Simulation summary

compound  symmetry  case  theory  remark  result
hafnium orthosilicate  I41/amd  Pb-for-Hf substitution  DD-RSH-CAM  this charge state isn't settled  d_NN(Pb–O) at q = -1 2.24 Å; Δr(Pb) from the lattice site, q = -1 0.00 Å; d_NN(Pb–O) at q = -2 2.33 Å; Δr(Pb) from the lattice site, q = -2 0.00 Å
ceria (cerium(IV) oxide)  -  Pb-for-Ce substitution  r²SCAN  -  d_NN(Pb–O) at q = +3 2.15 Å; Δr(Pb) from the lattice site, q = +3 0.44 Å; d_NN(Pb–O) at q = +2 2.15 Å; Δr(Pb) from the lattice site, q = +2 0.36 Å; d_NN(Pb–O) at q = 0 2.32 Å; Δr(Pb) from the lattice site, q = 0 0.01 Å